Computed values

Ti3Cu4Ge2 in P-62m, (10-10) surface, 10.6 Å film
functional: HSE06
density of states within about 0.2 eV of the Fermi level: 0.362 states/eV per atom